amorphous Si74N17O9 (2.383 g/cm3) by r2SCAN+rVV10 (remark: a learned potential made the glass; this method failed its lab check; its conductivities tend to be low) -> diffuson thermal conductivity (Allen-Feldman) at 300 K 0.751 W/mK, thermal diffusivity coefficient at 300 K 0.432 mm²/s
amorphous Hf93Pb7 oxide by r2SCAN+rVV10 (remark: a learned potential made the glass) -> harmonic lattice specific heat C_V at 500 K 0.310 kJ/(kg K), harmonic lattice specific heat C_V at 600 K 0.320 kJ/(kg K)
amorphous Ge27Te15Se28S30 by r2SCAN with HSE06's shift (remark: a learned potential made the glass) -> index of refraction at 1550 nm 2.420
amorphous Si0.63B0.37O0.691N0.749 by r2SCAN+rVV10 (remark: a learned potential made the glass) -> average B Born effective charge Z* 2.03 e, average N Born effective charge Z* -2.07 e, average O Born effective charge Z* -1.80 e, average Si Born effective charge Z* 3.26 e